DFT results

amorphous SiO2 bearing 4.1 fluorine atoms per square nanometer, tricarbonyl(trimethylenemethane)ruthenium adsorbed, 1.45 nm² periodic slab, gas held at 10 Pa by transition-state theory on ωB97M-V//r2SCAN+rVV10 (remark: not checked against measurements; one patch of a glass that a learned potential made; the slab has a lower form) → log10 of the equilibrium fractional coverage by the intact molecule, ignoring reactions (250 °C) -7.1